DFT results

Compound	Symmetry	Method	Result
TaOBrCl2	C2/m	r2SCAN+rVV10	first-neighbor distance r(Ta–O) 1.91 Å; first-neighbor distance r(Ta–Cl) 2.28 Å; first-neighbor distance r(Ta–Br) 2.43 Å
calcium manganese neptunium oxide (Ca2MnNpO6)	R-3	r2SCAN+U	first-neighbor distance r(Np–O) 2.08 Å; first-neighbor distance r(Mn–O) 2.13 Å; first-neighbor distance r(Ca–O) 2.32 Å
Li4VTe3O12	P2	r²SCAN	first-neighbor distance r(Te–O) 1.89 Å; first-neighbor distance r(Li–O) 1.94 Å; first-neighbor distance r(V–O) 1.94 Å
C8H8BrNO	P-1	r2SCAN+rVV10	first-neighbor distance r(H–O) 0.99 Å; first-neighbor distance r(C–H) 1.08 Å; first-neighbor distance r(C–N) 1.29 Å; C–C nearest-neighbor distance 1.39 Å; first-neighbor distance r(C–Br) 1.90 Å